Computed values

Formula	Case	Method	Remark	¹⁷O C_Q [MHz]
low-density a-InGaZnO4 model with ρ = 5.53 g·cm⁻³	O atom (bonded to 2 In and 1 Zn; to 3 In and 1 Zn without the defect; 3.77 Å from the defect) at an O vacancy holding one H (charge -1; as H on metal; the missing O was bonded to 2 In and 1 Ga; nearest metals In at 1.9 Å, Ga at 1.9 Å, In at 2.1 Å, Zn at 3.9 Å and Zn at 3.9 Å)	LAK on r2SCAN geometries	such values missed their lab check; a learned potential made the glass; metals trap two of the electrons, and in HSE06 such forms are almost never as stable as charge +1	5.27
amorphous Ga-Zn mixed oxide with a molar Ga-to-Zn ratio of 1:5	O atom (bonded to 4 Zn at 1.91 to 2.05 Å), quenched, defect-free, sample ID 1	LAK on r2SCAN geometries	such values missed their lab check; a learned potential made the glass	1.71
amorphous Ga-Zn mixed oxide with a molar Ga-to-Zn ratio of 1:2	O atom (bonded to 4 Zn; 3.44 Å from the defect) at interstitial H (charge +1; as a hydroxyl; nearest metals Ga at 2.4 Å, Zn at 2.5 Å, Zn at 2.6 Å, Ga at 2.8 Å and Zn at 3.1 Å)	HSE06 on r2SCAN geometries	such values missed their lab check; a learned potential made the glass	3.87
amorphous Ga-Zn mixed oxide with a molar Ga-to-Zn ratio of 1:1	O atom (bonded to 2 Ga and 1 Zn; 2.73 Å from the defect) (the lower in coupling of 2 such) at an O vacancy holding two H (charge 0; as two H on metals; the missing O was bonded to 2 Ga and 2 Zn; nearest metals Ga at 1.9 Å, Zn at 2.3 Å, Zn at 2.7 Å, Zn at 3.0 Å and Ga at 3.0 Å)	HSE06 on r2SCAN geometries	such values missed their lab check; a learned potential made the glass	-5.28